Formula, Symmetry, System, Theory, Result
Zn2NCl, "P3m1, No. 156", +2% (0001) biaxial strain, PBE+D3(BJ), E_strained − E_unstrained 7.432 meV atom⁻¹; mean in-plane stress σ_∥ (positive = tensile) 3.520 GPa
KCuAs, "P63/mmc, No. 194", -, revPBE, calculated band gap 0.0 eV